Calculated properties

DFT (r2SCAN) predicts that Fe3Co in Imma has an average Fe Bader charge of 0.07 e and an average Co Bader charge of -0.20 e.